Simulation summary

With r²SCAN, we obtain for Sn migration by the interstitial mechanism in SiC (space group P63mc) (4H, charge 0) (remark: r2SCAN's barrier changed by +0.55 eV from the smaller supercell to the larger, so it may not be converged in the cell's size) a migration energy for two-dimensional diffusion in the (0 0 1) plane of 2.79 eV and an upper limit of the migration energy for three-dimensional diffusion of 3.07 eV.

With RPA+ on HSE06's orbitals, we obtain for F migration by the interstitial mechanism in GaAs (zinc-blende, charge -1) (remark: not checked against measurements) an Em (3D) of 1.07 eV.

With CCSD(T) embedded in RPA+, we obtain for diffusion of interstitial beryllium in polar orthorhombic hafnium oxide (+2 charge state) (remark: this method missed its lab check) a diffusion barrier along [0 0 1] of 0.88 eV.

Calculations on vacancy-assisted diffusion of substitutional silicon on aluminum sites in θ-alumina (-2 charge state) with r²SCAN (remark: this method missed its lab check) yield a diffusion barrier along [0 1 0] of 3.35 eV.

With r²SCAN, we obtain for Mn migration by the interstitial mechanism in TiO2 (space group P42/mnm) (rutile, charge +3, unpaired electrons: 4) a migration energy barrier along the [0 0 1] direction of 0.57 eV and an upper limit of the migration energy for three-dimensional diffusion of 1.10 eV.